DFT results

formula; symmetry; system; functional; remark; interatomic distance d_N–Si from the defect N, averaged over 3 adjacent Si atoms [Å]; interatomic distance d_S–Si from the defect S, averaged over 3 adjacent Si atoms [Å]
diamond cubic Si; Fd-3m; S on Si's site next to interstitial N, charge 0, Cs symmetry; RPBE at r2SCAN's lattice; may depend on the cell's size and k-points; 1.752; 2.333